Simulation summary

HSE gives a substitutional barium impurity at the hafnium site paired with a substitutional tungsten impurity at the hafnium site in monoclinic HfO2 (charge -2, spin 1, about C1 symmetry, nucleus: W with 7 O at 1.94 to 2.27 Å, part of the defect and with the most spin) a Voronoi atomic spin population ρ of 1.473 electrons, a site-projected net spin of s character (PAW sphere) of 0.071 electrons, an atomic p spin population ρ_p (PAW sphere) of 0.005 electrons, a d contribution to the site's PAW-sphere spin magnetisation of 1.401 electrons and a f component of the site's PAW-sphere spin magnetisation of 0.001 electrons.